Simulation summary

orthorhombic strontium aluminum vanadium oxide Sr2AlVO5 (Ima2, orthorhombic) / r2SCAN+U shifted to the HSE06 gap / long-wavelength limit of the optical refractive index n_∞: 1.88 / ion-clamped dielectric constant: 3.54 / refractive index at 589 nm: 1.93 / long-wavelength Δn: 0.122 / birefringence (λ = 589 nm): 0.154 / threshold energy for direct absorption of 1 per micrometer: 2.69 eV
orthorhombic CmPoCl (Pnma, orthorhombic) / r2SCAN+rVV10 shifted to the HSE06 gap / long-wavelength limit of the optical refractive index n_∞: 2.99 / ion-clamped dielectric constant: 8.95 / refractive index at 589 nm: 3.84 / long-wavelength Δn: 0.119 / birefringence (λ = 589 nm): 0.291 / threshold energy for direct absorption of 1 per micrometer: 1.97 eV